We ran HSE06+rVV10 on r2SCAN+rVV10 geometries on Bi adatom on free-standing 1H-MoTe2 monolayer with a Mo monovacancy (remark: not checked against measurements; leaving the opening costs more) and found that its trans-sheet penetration energy barrier measured from the deepest adsorption or binding site is 2.33 eV. We ran rev-vdW-DF2 on r2SCAN+rVV10 geometries on single hafnium adatom on suspended monolayer SnS2 (1T polytype) without defects (remark: not checked against measurements; assumes that the spin changes freely) and found that its trans-sheet penetration energy barrier measured from the deepest adsorption or binding site is 3.68 eV. We ran rev-vdW-DF2 on r2SCAN+rVV10 geometries on single gallium adatom on suspended monolayer PtSe2 (1T polytype) without defects (remark: not checked against measurements) and found that its trans-sheet penetration energy barrier measured from the deepest adsorption or binding site is 2.32 eV. We ran RPBE on r2SCAN+rVV10 geometries on one Co atom on a substrate-free GaS single layer with an isolated S vacancy in the uppermost S plane (remark: not checked against measurements; leaving the opening costs more) and found that its trans-sheet penetration energy barrier measured from the deepest adsorption or binding site is 3.00 eV.